1. NbNi2 (space group Fd-3m), Hf on the Nb site (Hf_Nb), sublattice concentration 1/8: GGA-PBEsol density of states N(E) averaged over approximately EF ± 0.4 eV 1.341 states/eV per atom, near-EF spin polarization 0.94 %, highest spin magnetic moment among all atomic sites 0.205 μ_B
2. AlBaGa (space group P4/nmm), neutral Ga-on-Al antisite (Ga_Al), cell size N_atoms = 24: r2SCAN meta-GGA mean outward relaxation of the nearest neighbours around the defect 0.000 Å, largest displacement of a host atom 0.033 Å
3. GeS5Sc6 (space group C2/m): PET-OMat-S (machine-learned potential) bulk elastic modulus 94 GPa
4. BaIr8P4 (space group I4/m), (110) surface plane, t_film = 7.3 Å: r²SCAN+SOC WF 5.25 eV
5. GaPRb (space group C2/m), neutral Ga vacancy (V_Ga), cell size N_atoms = 36: GGA-PBEsol (remark: doubtful) M_tot per cell 0.500 μ_B, highest spin magnetic moment among all atomic sites 0.108 μ_B
6. A15 GeMo3 (space group Pm-3n), In on the Ge site (In_Ge), sublattice concentration 1/8: r²SCAN+SOC (remark: doubtful: the average over energy may be far from the value at the Fermi level itself, and can even change the other way) density of states N(E) averaged over approximately EF ± 0.4 eV 0.488 states/eV per atom
7. Al27Ir8Ta (space group C2/m), middle pair: GGA-PBEsol density of states N(E) averaged over approximately EF ± 0.4 eV 0.213 states/eV per atom, pair binding energy (negative = bound) 0.114 eV
8. Ge9Sn7 (space group P3m1), neutral Ge vacancy (V_Ge) (site 2 of 9), cell size N_atoms = 48: DFT-LDA highest spin magnetic moment among all atomic sites 0.000 μ_B
9. magnesium germanium nitride (space group I-42d), As on the N site (As_N), sublattice concentration 1/20: WC (remark: doubtful: it includes the strain energy of another functional's geometry) ΔE_sub 3.11 eV
10. Ru4V3Zn (space group R-3m), (11-20) surface plane, t_film = 8.4 Å: r2SCAN meta-GGA density of states N(E) averaged over approximately EF ± 0.2 eV 0.695 states/eV per atom
11. Co3Nb (space group R-3m), (0001) surface plane, t_film = 8.2 Å: GGA-PBEsol density of states N(E) averaged over approximately EF ± 0.2 eV 0.920 states/eV per atom, near-EF spin polarization -74.34 %, highest spin magnetic moment among all atomic sites 1.077 μ_B
12. Cu2S2SeSn (space group Cmc2_1), (110) surface plane, t_film = 5.8 Å: r2SCAN meta-GGA surface energy 0.43 J/m^2
13. O7PV3 (space group R3m), (11-20) surface plane, t_film = 8.0 Å: GGA-PBEsol net magnetic moment μ 0.55 μB/atom
14. wurtzite HgTe (space group P63mc): WC calculated bandgap 0.00 eV [observed: HgTe (F-43m): band gap = 0.0 eV (300 K)]
15. K3Li2Na2RbTe4 (space group Fmm2): PET-OMat-S (machine-learned potential) polycrystalline shear wave velocity 1.734 km/s, ΘD (elastic) 177.3 K
16. PuRh3 (space group Pm-3m), (111) surface plane, t_film = 4.5 Å: GGA-PBEsol WF 4.03 eV
17. Co2Y2Zr (space group Immm): GGA-PBEsol (remark: without LO-TO splitting) ω_max(Γ) 228 cm-1
18. FeMn4Ni15 (space group P4/mmm): PBEsol+DMFT largest paramagnetic-state d-shell local moment at long times 3.382 μ_B, maximum instantaneous local moment of a d shell 3.577 μ_B
19. Hf6In2N (space group P-3m1): r2SCAN meta-GGA atomic volume 19.4 Å3/atom
20. PuB12 (space group Fm-3m): GGA-PBEsol net magnetic moment μ 0.32 μB/atom
21. HfN2Nb (space group Pbcm): r²SCAN+SOC density of states N(E) averaged over approximately EF ± 0.4 eV 0.293 states/eV per atom
22. AsS2Sb2 (space group C2/m), B on the As site (B_As), sublattice concentration 1/6: r²SCAN+D3(BJ) ΔE_sub 2.14 eV
23. LaRh4Sb3Sr2 (space group P-4m2), neutral Sb vacancy (V_Sb) (4-fold site), relative to the pure elements, supercell of 30 atoms: HSE06 hybrid DFT (remark: doubtful: it includes the strain energy of another functional's geometry) energy of formation 3.19 eV
24. AgCoCu6 (space group P4/mmm), neutral Co vacancy (V_Co), cell size N_atoms = 32: BEEF-vdW density of states N(E) averaged over approximately EF ± 0.4 eV 0.589 states/eV per atom, near-EF spin polarization -46.85 %, M_tot per cell 3.022 μ_B, highest spin magnetic moment among all atomic sites 1.352 μ_B
25. ErGe2Mn2 (space group I4/mmm), (100) surface plane, t_film = 5.8 Å: GGA-PBEsol average nearest-neighbour interatomic distance 2.490 Å, height difference between the highest and lowest nuclei in the film 4.065 Å, shortest nearest-neighbor distance 2.339 Å
26. MgZnS2 (space group I-42d): r2SCAN meta-GGA lattice parameter along the a axis 5.538 Å, lattice constant c 11.01 Å
27. Co6V7 (space group R-3m), (10-11) surface plane, t_film = 11.9 Å: r²SCAN+rVV10 calculated bandgap 0.00 eV
28. CrH6Rb3 (space group Fm-3m): r2SCAN meta-GGA highest spin magnetic moment among all atomic sites 2.339 μ_B
29. Al9Ru2Y3 (space group Immm), neutral Al-on-Y antisite (Al_Y) (17-fold site), cell size N_atoms = 28: r2SCAN meta-GGA mean outward relaxation of the nearest neighbours around the defect -0.023 Å, largest displacement of a host atom 0.094 Å
30. Nb8Mn5Fe3 (space group Pm-3m): SevenNet-l3i5 (machine-learned potential) atomic volume 14.4 Å3/atom
31. CdRb2S4Zn2 (space group C2/m): DFT-LDA (remark: doubtful) hole effective mass (harmonic mean over directions) 0.918 m₀
32. As4Ga3In3Sb2 (space group Pmm2), P on the Sb site (P_Sb) (next to 4 In), sublattice concentration 1/4: SevenNet-0 (machine-learned potential) ΔE_sub -0.27 eV